Calculated properties

Formula	Case	Method	Remark	Result
an O vacancy in amorphous In-Ga-Zn oxide (In:Ga:Zn = 3:1:1)	168-atom sample no. 8	HSE06 (relaxed in HSE06)	a learned potential made the glass; not checked against measurements	long-range migration barrier from the lowest-energy site, charge state +2 1.54 eV
oxygen vacancy (V_O) in low-density amorphous InGaZnO4 (ρ = 5.53 g/cm³)	simulation cell of 168 atoms, sample ID 5	HISS	a learned potential made the glass; not checked against measurements; corrected for the glass's own relaxation	long-range migration barrier from the lowest-energy site, charge state +2 1.86 eV
a-In2O3 containing one V_O	simulation cell of 180 atoms, sample ID 5	r²SCAN	a learned potential made the glass; not checked against measurements	long-range migration barrier from the lowest-energy site, charge state +2 1.14 eV
interstitial hydrogen in amorphous gallium zinc oxide (Ga:Zn = 1:1)	simulation cell of 162 atoms, sample ID 6	HISS	a learned potential made the glass; the activation energy is too high, to judge by measurements	long-range migration barrier from the lowest-energy site, charge state +1 1.48 eV
interstitial hydrogen in amorphous indium zinc oxide (In:Zn = 1:1)	simulation cell of 162 atoms, sample ID 7	r²SCAN	a learned potential made the glass; the activation energy is too high, to judge by measurements	long-range migration barrier from the lowest-energy site, charge state +1 1.16 eV
interstitial hydrogen in amorphous indium gallium oxide (In:Ga = 1:1)	simulation cell of 180 atoms, sample ID 1	r²SCAN	a learned potential made the glass; the activation energy is too high, to judge by measurements	long-range migration barrier from the lowest-energy site, charge state +1 1.40 eV
interstitial H in amorphous In-Ga-Zn oxide (In:Ga:Zn = 1:2:1)	171-atom sample no. 2	HISS	a learned potential made the glass; the activation energy is too high, to judge by measurements; the highest saddle's energy is only estimated	long-range migration barrier from the lowest-energy site, charge state +1 1.26 eV
oxygen vacancy (V_O) in amorphous indium gallium zinc oxide with In:Ga:Zn = 2:3:1	simulation cell of 174 atoms, sample ID 7	r²SCAN	a learned potential made the glass; not checked against measurements; a lower path may be missing	long-range migration barrier from the lowest-energy site, charge state +2 1.58 eV
interstitial H in amorphous In-Ga-Zn-O with an In:Ga:Zn atomic ratio of 10:1:1	simulation cell of 177 atoms, sample ID 4	DD-PBE0	a learned potential made the glass; the activation energy is too high, to judge by measurements	long-range migration barrier from the lowest-energy site, charge state +1 1.49 eV
interstitial H in amorphous In-Ga-Zn-O with an In:Ga:Zn atomic ratio of 2:1:1	simulation cell of 171 atoms, sample ID 2	r²SCAN	a learned potential made the glass; the activation energy is too high, to judge by measurements	long-range migration barrier from the lowest-energy site, charge state +1 1.20 eV
oxygen vacancy (V_O) in amorphous indium gallium zinc oxide with In:Ga:Zn = 3:2:1	simulation cell of 174 atoms, sample ID 2	r²SCAN	a learned potential made the glass; not checked against measurements; corrected for the glass's own relaxation	long-range migration barrier from the lowest-energy site, charge state +2 1.33 eV
vacant O site in amorphous In–Ga oxide (In:Ga = 3:1)	simulation cell of 180 atoms, sample ID 8	r²SCAN	a learned potential made the glass; not checked against measurements; corrected for the glass's own relaxation	long-range migration barrier from the lowest-energy site, charge state +2 1.37 eV
vacant O site in amorphous In–Ga oxide (In:Ga = 2:1)	simulation cell of 180 atoms, sample ID 4	HISS	a learned potential made the glass; not checked against measurements; the highest saddle's energy is only estimated	long-range migration barrier from the lowest-energy site, charge state +2 1.77 eV